Computed values

Crystal & Theory & Remark & Result \\
\hline
ε-GaSe(0001) on cubic Na2Se(110), fit 2 & r2SCAN+rVV10 & - & work of interfacial separation 0.230 J m⁻²; shortest film–substrate distance 3.19 Å; interfacial dipole shift 0.160 eV \\
hexagonal Pr(0001) on hexagonal Mg(0001) & r2SCAN+rVV10 & - & work of interfacial separation 1.65 J m⁻²; shortest film–substrate distance 3.17 Å; Φ(Pr) − Φ(Mg) -0.512 eV \\
monoclinic Pd5B2(100) on rhombohedral GeSb2Te4(0001) & r2SCAN+rVV10 & this method failed a lab check: work of separation & work of interfacial separation 1.50 J m⁻² \\
cubic HfB12(111) on hexagonal BeO(10-10) & r2SCAN+rVV10 & this method failed a lab check: work of separation & work of interfacial separation 1.59 J m⁻² \\
Im-3m V(100) on I4/mmm Sr4P2O(001) & r2SCAN+rVV10 & this method failed a lab check: work of separation & work of interfacial separation 1.28 J m⁻² \\
cubic Fe(110) on tetragonal AlInP2(100) [zincblende (110)] & r2SCAN+rVV10 & this method failed a lab check: work of separation & work of interfacial separation 2.84 J m⁻² \\
cubic Pd3Sn(100) on tetragonal BaTiO3(100) & r2SCAN+rVV10 & this method failed a lab check: work of separation & work of interfacial separation 1.83 J m⁻² \\
P-62m Pd2Si(0001) on Fm-3m Ni(111) & r2SCAN+rVV10 & - & work of interfacial separation 3.54 J m⁻²; shortest film–substrate distance 2.43 Å; Φ(Pd2Si) − Φ(Ni) -0.447 eV \\